With DD-PBE0 on HSE06 geometries, we obtain for the hydrogen-boron pair (H(i)–B(Si)) in quartz (silicon(IV) oxide) (space group P3_221) (charge -1, spin 1/2, about C1 symmetry, nucleus: O with 2 Si at 1.60 to 1.61 Å, 2.38 Å from the atom with the most spin) (remark: this charge is never the stable one) an isotropic ¹⁷O hyperfine coupling a of -25.0 MHz, an axial ¹⁷O hyperfine coupling b (A∥ = a + 2b) of -3.47 MHz, a quadrupole coupling eQVzz/h of ¹⁷O of -5.70 MHz and a net spin on the atom (in its Voronoi cell) of 0.019 electrons.